Simulation summary

According to transition-state theory on rev-vdW-DF2//r2SCAN+rVV10, bis(ethylcyclopentadienyl)ruthenium adsorbed on a full inhibitor layer of (dimethylamino)trimethylsilane (bound by SiMe3(NMe2) + H* → SiC3H9* + C2H7N; 2.0 per nm²) on OH- and NH-terminated β-Si₃N₄(0001) (6.0 OH/nm², 6.0 NH/nm²) (1.50 nm² cell, gas at 10 Pa) (remark: not checked against measurements; the slab has a lower form; with estimated vibrations) has a common logarithm of the fraction of sites occupied by the intact molecule at equilibrium at 250 °C, disregarding reactions of -9.8.

At the transition-state theory on r2SCAN+rVV10 level, benzaldehyde adsorbed on amorphous SiO₂ with 4.1 OH per 100 Å² of surface (1.45 nm² cell, gas at 10 Pa) (remark: not checked against measurements; one patch of a glass that a learned potential made; the slab has a lower form) shows a common logarithm of the fraction of sites occupied by the intact molecule at equilibrium at 250 °C, disregarding reactions of -2.3.

At the transition-state theory on r2SCAN+rVV10 level, tricarbonyl(cycloheptatriene)molybdenum adsorbed on a full inhibitor layer of acetylacetone (enol) (bound by Hacac → C5H7O2* + ½ H2; 2.7 per nm²), less one molecule per cell, on bare W(110) slab (1.48 nm² cell, gas at 10 Pa) (remark: not checked against measurements; with estimated vibrations) shows a common logarithm of the fraction of sites occupied by the intact molecule at equilibrium at 250 °C, disregarding reactions of 0.0.

At the transition-state theory on r2SCAN+rVV10 level, HfCl4 adsorbed on a full inhibitor layer of diethyl sulfide (bound by Et2S → C4H9S* + ½ H2; 2.7 per nm²), less one molecule per cell, on bare Cu(111) (1.48 nm² cell, gas at 10 Pa) (remark: not checked against measurements; with estimated vibrations) shows a common logarithm of the fraction of sites occupied by the intact molecule at equilibrium at 250 °C, disregarding reactions of 0.0.

At the transition-state theory on ωB97M-V//r2SCAN+rVV10 level, tetrakis(dimethylamido)hafnium adsorbed on a full inhibitor layer of methoxytrimethylsilane (bound by SiMe3(OMe) + H* → SiC3H9* + CH4O; 2.5 per nm²) on amorphous HfO₂ with 6.7 OH per 100 Å² of surface (1.19 nm² cell, gas at 10 Pa) (remark: not checked against measurements; one patch of a glass that a learned potential made; with estimated vibrations) shows a common logarithm of the fraction of sites occupied by the intact molecule at equilibrium at 250 °C, disregarding reactions of -6.0.

According to transition-state theory on rev-vdW-DF2//r2SCAN+rVV10, bis(cyclopentadienyl)ruthenium adsorbed on a full inhibitor layer of butanal (bound by butanal → C4H7O* + ½ H2; 3.8 per nm²), less one molecule per cell, on bare Ru(0001) (1.57 nm² cell, gas at 10 Pa) (remark: not checked against measurements; with estimated vibrations) has a common logarithm of the fraction of sites occupied by the intact molecule at equilibrium at 250 °C, disregarding reactions of -5.7.

At the transition-state theory on r2SCAN+rVV10 level, bis(diethylamino)silane adsorbed on bare Mo(110) (1.12 nm² cell, gas at 10 Pa) (remark: crowded by its periodic images) shows a common logarithm of the fraction of sites occupied by the intact molecule at equilibrium at 250 °C, disregarding reactions of 0.0.

According to transition-state theory on optB88-vdW//r2SCAN+rVV10, hexanethiol adsorbed on bare TiN(100) surface (1.16 nm² cell, gas at 10 Pa) (remark: not checked against measurements; crowded by its periodic images) has a common logarithm of the fraction of sites occupied by the intact molecule at equilibrium at 250 °C, disregarding reactions of -2.3.

At the transition-state theory on HSE06-D3(BJ)//r2SCAN+rVV10 level, tricarbonyl(cycloheptatriene)molybdenum adsorbed on a full inhibitor layer of ethanol (bound by EtOH + OH* → C2H5O* + H2O; 5.4 per nm²), less one molecule per cell, on amorphous Al2O3 with 7.2 OH per nm² (1.11 nm² cell, gas at 10 Pa) (remark: not checked against measurements; one patch of a glass that a learned potential made; the slab has a lower form; with estimated vibrations) shows a common logarithm of the fraction of sites occupied by the intact molecule at equilibrium at 250 °C, disregarding reactions of -6.4.

According to transition-state theory on rev-vdW-DF2//r2SCAN+rVV10, MoO2Cl2 adsorbed on a full inhibitor layer of 3-hexyne (bound by hexyne → C6H9* + ½ H2; 3.0 per nm²), less one molecule per cell, on bare Pt(111) (1.67 nm² cell, gas at 10 Pa) (remark: not checked against measurements; with estimated vibrations) has a common logarithm of the fraction of sites occupied by the intact molecule at equilibrium at 400 °C, disregarding reactions of -5.4.